Computed values

Ta2Si (I4/mcm), freestanding 0.98-nm-diameter nanowire oriented along the [001] direction, 24 atoms/cell, cell formula Ta16Si8 | r2SCAN meta-GGA (remark: not checked against measurements; partly reconstructed from the ideal cut; magnetic here, unlike the bulk, perhaps spuriously) | energy per atom relative to the bulk crystal at 0 K: 1.238 eV atom⁻¹ | effective surface energy γ_eff at 0 K (excess energy per nominal area): 3.04 J m-2
Cu3Al (Pmmn), free-standing (010) nanofilm (thickness 0.64 nm), a shorter than b, 5 atomic layers, Al/Cu-terminated on both faces | r2SCAN meta-GGA (remark: not checked against measurements) | E − E_bulk per atom (0 K, μ of excess atoms set to that of metallic Al): 0.356 eV atom⁻¹ | surface energy per nominal area at 0 K (excess atoms referenced to Al metal): 1.52 J m-2
PdSi (Pnma), free-standing 0.43 nm diameter [001] nanowire, 6 atoms per repeat, as Pd3Si3 | r2SCAN meta-GGA (remark: not checked against measurements; partly reconstructed from the ideal cut) | energy per atom relative to the bulk crystal at 0 K: 1.377 eV atom⁻¹ | effective surface energy γ_eff at 0 K (excess energy per nominal area): 1.60 J m-2
HfN (Fm-3m), free-standing (110) nanofilm (thickness 0.48 nm), 3-atomic-layer-thick film | RPBE on rescaled r2SCAN geometries (remark: not checked against measurements) | energy per atom relative to the bulk crystal at 0 K: 0.763 eV atom⁻¹ | effective surface energy γ_eff at 0 K (excess energy per nominal area): 2.50 J m-2
NiAl (Pm-3m), free-standing 1.92 nm diameter [111] nanowire, 122 atoms per repeat, as Al61Ni61 | RPBE on rescaled r2SCAN geometries (remark: not checked against measurements) | energy per atom relative to the bulk crystal at 0 K: 0.252 eV atom⁻¹ | effective surface energy γ_eff at 0 K (excess energy per nominal area): 1.59 J m-2
Al3Zr (I4/mmm), freestanding 1.36-nm-diameter nanowire oriented along the [110] direction, Strukturbericht D0₂₃, 48 atoms per translational repeat, stoichiometry Al36Zr12 | PBEsol on rescaled r2SCAN geometries (remark: not checked against measurements) | energy per atom relative to the bulk crystal at 0 K: 0.577 eV atom⁻¹ | effective surface energy γ_eff at 0 K (excess energy per nominal area): 1.84 J m-2
Pd2Al3 (P-3m1), freestanding 1.2-nm-diameter nanowire oriented along the [2-1-10] direction, 30 atoms/cell, cell formula Al18Pd12 | r2SCAN meta-GGA (remark: not checked against measurements) | energy per atom relative to the bulk crystal at 0 K: 0.621 eV atom⁻¹ | effective surface energy γ_eff at 0 K (excess energy per nominal area): 1.88 J m-2
Ti (P6_3/mmc), freestanding 1.03-nm-diameter nanowire oriented along the [2-1-10] direction, periodic cell containing 14 atoms | PBEsol on rescaled r2SCAN geometries (remark: not checked against measurements) | energy per atom relative to the bulk crystal at 0 K: 0.926 eV atom⁻¹ | effective surface energy γ_eff at 0 K (excess energy per nominal area): 2.25 J m-2